Computed values

1. amorphous In-Ga-Zn oxide (In:Ga:Zn = 1:3:6), O atom (bonded to 1 In, 1 Ga and 2 Zn; 3.95 Å from the defect) at interstitial H (charge +1; as a hydroxyl; nearest metals Zn at 2.4 Å, Zn at 2.4 Å, Zn at 2.6 Å, Ga at 2.8 Å and Zn at 2.8 Å): LAK on r²SCAN geometries (remark: such values missed their lab check; a learned potential made the glass; includes a lasting rearrangement of the glass) ¹⁷O QCC (C_Q) -4.18 MHz
2. amorphous In-Ga-Zn oxide (In:Ga:Zn = 10:1:1), O atom (bonded to 2 In and 1 Ga at 1.85 to 2.11 Å), defect-free, quenched sample 7: DFT-r2SCAN (remark: such values missed their lab check; a learned potential made the glass) ¹⁷O QCC (C_Q) 4.71 MHz, quadrupolar asymmetry 0.14
3. amorphous oxide of Ga and Zn in the atomic ratio 2:1, O atom (bonded to 2 Ga and 1 Zn; 3.81 Å from the defect) at interstitial H (charge -1; as a hydroxyl; nearest metals Ga at 2.4 Å, Zn at 2.5 Å, Zn at 2.7 Å, Ga at 3.2 Å and Ga at 3.2 Å): HSE06 on r²SCAN geometries (remark: such values missed their lab check; a learned potential made the glass; metals trap two of the electrons) ¹⁷O QCC (C_Q) 5.16 MHz
4. amorphous oxide with a metal composition of In:Ga:Zn = 1:4:1, O atom (bonded to 2 Ga and 1 Zn at 1.82 to 2.00 Å), undefected host, quenched structure no. 5: DFT-r2SCAN (remark: such values missed their lab check; a learned potential made the glass) ¹⁷O QCC (C_Q) 5.83 MHz, quadrupolar asymmetry 0.52
5. amorphous oxide of In and Zn in the atomic ratio 2:1, O atom (neighbours Zn at 2.04 Å (which has 4 O), In at 2.17 Å (5 O), In at 2.18 Å (5 O), In at 2.50 Å (5 O); 2.21 Å from the defect) at an O vacancy (charge +2; the missing O was bonded to 3 In and 1 Zn; nearest metals Zn at 2.1 Å, In at 2.4 Å, In at 2.5 Å, In at 3.0 Å and Zn at 3.7 Å): HSE06 on r²SCAN geometries (remark: such values missed their lab check; a learned potential made the glass; includes a lasting rearrangement of the glass) ¹⁷O QCC (C_Q) 1.82 MHz, quadrupolar asymmetry 0.32
6. amorphous oxide of Ga and Zn in the atomic ratio 1:1, O atom (bonded to 2 Ga and 1 Zn; 3.25 Å from the defect) at an O vacancy holding two H (charge 0; as two H on metals; the missing O was bonded to 2 Ga and 1 Zn; nearest metals Ga at 1.8 Å, Ga at 2.1 Å, Zn at 2.1 Å, Ga at 3.5 Å and Zn at 3.7 Å): DFT-r2SCAN (remark: such values missed their lab check; a learned potential made the glass) ¹⁷O QCC (C_Q) 5.00 MHz, quadrupolar asymmetry 0.25
7. amorphous oxide of In and Ga in the atomic ratio 2:1, O atom (bonded to 2 In and 2 Ga at 1.98 to 2.27 Å), undefected host, quenched structure no. 6: DFT-r2SCAN (remark: such values missed their lab check; a learned potential made the glass) ¹⁷O QCC (C_Q) 1.96 MHz, quadrupolar asymmetry 0.33
8. Ga2O3 with an amorphous structure, O atom (bonded to 3 Ga; 2.42 Å from the defect) at an O vacancy with one H 2.9 Å away (charge -1; as H on metal; the missing O was bonded to 3 Ga; the metals nearest to the vacant site are Ga at 1.3 Å, Ga at 1.6 Å, Ga at 2.6 Å, Ga at 3.5 Å and Ga at 3.5 Å): LAK on r²SCAN geometries (remark: such values missed their lab check; a learned potential made the glass; metals trap two of the electrons) ¹⁷O QCC (C_Q) 5.52 MHz
9. amorphous oxide with a metal composition of In:Ga:Zn = 5:1:6, O atom (bonded to 2 In and 2 Zn at 2.00 to 2.52 Å), undefected host, quenched structure no. 6: HSE06 on r²SCAN geometries (remark: such values missed their lab check; a learned potential made the glass) ¹⁷O QCC (C_Q) 6.67 MHz
10. amorphous oxide of In and Zn in the atomic ratio 1:5, O atom (bonded to 4 Zn; 3.88 Å from the defect) at two interstitial H from a split H2 (charge 0; as one H on metal and a hydroxyl; the metals nearest to either H are Zn at 1.6 Å, Zn at 2.4 Å, Zn at 2.5 Å, In at 2.6 Å and In at 2.7 Å): DFT-r2SCAN (remark: such values missed their lab check; a learned potential made the glass; includes a lasting rearrangement of the glass) ¹⁷O QCC (C_Q) 2.22 MHz, quadrupolar asymmetry 0.47
11. In2O3 with an amorphous structure, O atom (bonded to 4 In at 2.11 to 2.24 Å), undefected host, quenched structure no. 7: HSE06 on r²SCAN geometries (remark: such values missed their lab check; a learned potential made the glass) ¹⁷O QCC (C_Q) -1.44 MHz
12. amorphous oxide with a metal composition of In:Ga:Zn = 3:2:1, O atom (bonded to 3 Ga at 1.84 to 1.88 Å), undefected host, quenched structure no. 6: HSE06 on r²SCAN geometries (remark: such values missed their lab check; a learned potential made the glass) ¹⁷O QCC (C_Q) 6.41 MHz
13. amorphous oxide with a metal composition of In:Ga:Zn = 2:1:3, O atom (bonded to 1 In and 2 Ga; 1.88 Å from the defect) at interstitial H (charge +1; as a hydroxyl; nearest metals Zn at 2.6 Å, Ga at 2.8 Å, In at 2.8 Å, In at 2.8 Å and Ga at 2.9 Å): HSE06 on r²SCAN geometries (remark: such values missed their lab check; a learned potential made the glass; includes a lasting rearrangement of the glass) ¹⁷O QCC (C_Q) 4.45 MHz
14. amorphous oxide of In and Zn in the atomic ratio 1:2, O atom (bonded to 2 In and 2 Zn; 3.16 Å from the defect) at an O vacancy holding two H (charge 0; as two H on metals; the missing O was bonded to 2 In and 2 Zn; nearest metals In at 2.1 Å, Zn at 2.2 Å, Zn at 2.4 Å, In at 2.8 Å and Zn at 3.0 Å): DFT-r2SCAN (remark: such values missed their lab check; a learned potential made the glass; includes a lasting rearrangement of the glass) ¹⁷O QCC (C_Q) 3.20 MHz, quadrupolar asymmetry 0.48
15. InGaZnO4 quenched into the amorphous state at 3 K ps⁻¹, O atom (neighbours Ga at 1.87 Å (which has 3 O), Ga at 1.89 Å (4 O), Zn at 2.05 Å (4 O); 2.21 Å from the defect) at an O vacancy holding one H (charge -1; as H on metal; the missing O was bonded to 1 In, 1 Ga and 1 Zn; nearest metals Zn at 1.7 Å, In at 2.0 Å, Ga at 2.6 Å, Ga at 3.4 Å and Ga at 3.6 Å): DFT-r2SCAN (remark: such values missed their lab check; a learned potential made the glass; metals trap two of the electrons, and in HSE06 such forms are almost never as stable as charge +1) ¹⁷O QCC (C_Q) 5.36 MHz, quadrupolar asymmetry 0.38
16. amorphous oxide of In and Ga in the atomic ratio 1:5, O atom (bonded to 1 In and 3 Ga; to 1 In and 2 Ga without the defect; 3.20 Å from the defect) at interstitial H (charge -1; as a hydroxyl; nearest metals Ga at 2.6 Å, In at 2.7 Å, Ga at 2.8 Å, Ga at 3.1 Å and Ga at 3.2 Å): DFT-r2SCAN (remark: such values missed their lab check; a learned potential made the glass; metals trap two of the electrons, and in HSE06 such forms are almost never as stable as charge +1; includes a lasting rearrangement of the glass) ¹⁷O QCC (C_Q) 3.33 MHz, quadrupolar asymmetry 0.39
17. amorphous oxide with a metal composition of In:Ga:Zn = 1:1:4, O atom (bonded to 1 In and 2 Zn; 2.88 Å from the defect) at an O vacancy holding one H (charge -1; as H on metal; the missing O was bonded to 1 Ga and 2 Zn; nearest metals Zn at 1.4 Å, Ga at 1.8 Å, Zn at 2.0 Å, Zn at 3.4 Å and In at 3.6 Å): LAK on r²SCAN geometries (remark: such values missed their lab check; a learned potential made the glass; it may ionize in a larger cell; metals trap two of the electrons, and in HSE06 such forms are almost never as stable as charge +1) ¹⁷O QCC (C_Q) 4.43 MHz
18. amorphous Ga-Zn oxide (Ga:Zn = 1:2), O atom (bonded to 1 Ga and 2 Zn; 3.31 Å from the defect) at an O vacancy holding one H (charge +1; as H on metal; the missing O was bonded to 1 Ga and 2 Zn; nearest metals Ga at 1.8 Å, Zn at 1.9 Å, Zn at 2.6 Å, Zn at 3.4 Å and Ga at 3.4 Å): LAK on r²SCAN geometries (remark: such values missed their lab check; a learned potential made the glass) ¹⁷O QCC (C_Q) 4.47 MHz
19. amorphous oxide with a metal composition of In:Ga:Zn = 2:1:2, O atom (bonded to 4 In at 2.05 to 2.20 Å), undefected host, quenched structure no. 7: HSE06 on r²SCAN geometries (remark: such values missed their lab check; a learned potential made the glass) ¹⁷O QCC (C_Q) -2.47 MHz
20. amorphous oxide with a metal composition of In:Ga:Zn = 4:1:1, O atom (bonded to 1 In, 1 Ga and 2 Zn; 2.69 Å from the defect) at an O vacancy holding two H (charge +2; as one H on metal and a hydroxyl; the missing O was bonded to 3 In and 1 Zn; nearest metals In at 2.1 Å, In at 2.3 Å, Zn at 2.3 Å, In at 2.6 Å and Ga at 3.3 Å): HSE06 on r²SCAN geometries (remark: such values missed their lab check; a learned potential made the glass; the sign means little, as η is near 1) ¹⁷O QCC (C_Q) 2.82 MHz
21. amorphous oxide of In and Zn in the atomic ratio 1:3, O atom (bonded to 2 In and 1 Zn; 3.81 Å from the defect) at interstitial H (charge -1; as a hydroxyl; nearest metals Zn at 2.3 Å, Zn at 2.4 Å, Zn at 2.4 Å, In at 2.7 Å and Zn at 2.8 Å): LAK on r²SCAN geometries (remark: such values missed their lab check; a learned potential made the glass; it may ionize in a larger cell; metals trap two of the electrons, and in HSE06 such forms are almost never as stable as charge +1; includes a lasting rearrangement of the glass) ¹⁷O QCC (C_Q) -3.70 MHz
22. amorphous Ga-Zn oxide (Ga:Zn = 5:1), O atom (neighbours Ga at 1.78 Å (which has 4 O), Zn at 1.95 Å (5 O), Zn at 1.97 Å (4 O); 3.54 Å from the defect) at an O vacancy (charge 0; the missing O was bonded to 3 Ga and 1 Zn; nearest metals Ga at 1.6 Å, Ga at 1.8 Å, Ga at 2.1 Å, Zn at 2.7 Å and Ga at 3.5 Å): HSE06 on r²SCAN geometries (remark: such values missed their lab check; a learned potential made the glass) ¹⁷O QCC (C_Q) -5.06 MHz, quadrupolar asymmetry 0.87
23. amorphous oxide with a metal composition of In:Ga:Zn = 1:1:2, O atom (bonded to 2 Ga and 2 Zn at 1.87 to 2.29 Å), undefected host, quenched structure no. 8: DFT-r2SCAN (remark: such values missed their lab check; a learned potential made the glass) ¹⁷O QCC (C_Q) 3.86 MHz, quadrupolar asymmetry 0.40
24. amorphous oxide with a metal composition of In:Ga:Zn = 1:2:1, O atom (bonded to 1 In and 2 Ga; 3.13 Å from the defect) at an O vacancy (charge +2; the missing O was bonded to 1 In, 1 Ga and 1 Zn; nearest metals Zn at 2.4 Å, Ga at 2.8 Å, In at 2.9 Å, Ga at 3.1 Å and Ga at 3.2 Å): LAK on r²SCAN geometries (remark: such values missed their lab check; a learned potential made the glass) ¹⁷O QCC (C_Q) 6.03 MHz
25. amorphous oxide with a metal composition of In:Ga:Zn = 5:1:3, O atom (bonded to 1 Ga and 3 Zn; 3.11 Å from the defect) at interstitial H (charge -1; as a hydroxyl; nearest metals Zn at 2.4 Å, Zn at 2.5 Å, In at 2.7 Å, In at 3.0 Å and Zn at 3.1 Å): HSE06 on r²SCAN geometries (remark: such values missed their lab check; a learned potential made the glass; it may ionize in a larger cell; metals trap two of the electrons, and in HSE06 such forms are almost never as stable as charge +1) ¹⁷O QCC (C_Q) -2.17 MHz
26. amorphous oxide of Ga and Zn in the atomic ratio 1:5, O atom (neighbours Ga at 1.86 Å (which has 4 O), Zn at 2.00 Å (4 O), Zn at 2.01 Å (2 O), Zn at 2.31 Å (4 O); 2.87 Å from the defect) at an O vacancy with one H 2.3 Å away (charge -1; as H on metal; the missing O was bonded to 1 Ga and 3 Zn; the metals nearest to the vacant site are Zn at 1.3 Å, Ga at 1.5 Å, Zn at 2.0 Å, Zn at 2.4 Å and Zn at 3.5 Å): LAK on r²SCAN geometries (remark: such values missed their lab check; a learned potential made the glass; metals trap two of the electrons, and in HSE06 such forms are almost never as stable as charge +1) ¹⁷O QCC (C_Q) -3.21 MHz, quadrupolar asymmetry 0.84
27. amorphous oxide of In and Zn in the atomic ratio 5:1, O atom (bonded to 3 In; to 4 In without the defect; 3.64 Å from the defect) at interstitial H (charge +1; as a hydroxyl; nearest metals Zn at 2.3 Å, In at 2.4 Å, In at 2.4 Å, In at 2.6 Å and In at 3.7 Å): LAK on r²SCAN geometries (remark: such values missed their lab check; a learned potential made the glass) ¹⁷O QCC (C_Q) 4.92 MHz
28. amorphous In-Ga-Zn oxide (In:Ga:Zn = 2:3:1), O atom (neighbours Ga at 1.87 Å (which has 4 O), Zn at 1.89 Å (4 O), In at 2.15 Å (6 O), In at 2.20 Å (6 O); 3.97 Å from the defect) at an O vacancy (charge 0; the missing O was bonded to 1 In and 2 Ga; nearest metals In at 1.3 Å, Ga at 1.8 Å, Ga at 2.4 Å, In at 3.3 Å and Zn at 3.5 Å): HSE06 on r²SCAN geometries (remark: such values missed their lab check; a learned potential made the glass; the sign means little, as η is near 1) ¹⁷O QCC (C_Q) 1.11 MHz, quadrupolar asymmetry 0.92
29. amorphous oxide of In and Ga in the atomic ratio 3:1, O atom (bonded to 4 In; 2.66 Å from the defect) at interstitial H (charge -1; as H on metal; nearest metals In at 1.9 Å, In at 1.9 Å, In at 2.4 Å, In at 3.1 Å and In at 3.2 Å): HSE06 on r²SCAN geometries (remark: such values missed their lab check; a learned potential made the glass; usually not the lowest form at this charge; the sign means little, as η is near 1) ¹⁷O QCC (C_Q) -1.82 MHz